GeO2(110) (rutile, P4_2/mnm, clean surface), etch step *GeBr3 + HBr(g) → *GeBr3-Br + H (on 1 O) (HBr splitting its H-Br bond; once the site has reacted with 3 HBr), 1.07 nm² cell by r²SCAN+rVV10 (remark: other bonds change too; sensitive to the slab's thickness) → zero-point term in the energy of reaction, referenced to the separated reactants 0.16 eV
a-GaZnO (Ga:Zn = 2:1), Ga atom (bonded to 4 O; 2.93 Å from the defect) at interstitial H (charge +1; as a hydroxyl; nearest metals Ga at 2.5 Å, Ga at 2.6 Å, Ga at 2.7 Å, Zn at 2.9 Å and Ga at 2.9 Å) by HSE06 on r²SCAN geometries (remark: such values missed their lab check; a learned potential made the glass; includes a lasting rearrangement of the glass) → ⁷¹Ga C_Q 9.9 MHz
uncovered hexagonal La2O3(0001), band of the symmetric N-C stretch of CH3 bonded to N (one mode per cell) at the reacting site after the step SiMe3(NMe2) → SiMe3* + NMe2*, 1.2 nm² cell by r²SCAN+rVV10 (remark: not checked against measurements; the product may have lower forms) → IR intensity per cell from the dynamic dipole normal to the surface 70 km/mol
otherwise bare Si(001)-2×1 surface with a full top layer of Sb atoms, neutral S atom on Si's site, 2.36 nm² cell by RPBE//r²SCAN+rVV10 (remark: r2SCAN+rVV10 missed its lab check; may include the trapping of the dopant's carrier) → segregation energy from layer 9 to layer 4 (beneath a dimer row), negative if favorable 0.11 eV, energy of the atom in the sixth layer relative to the ninth layer -0.03 eV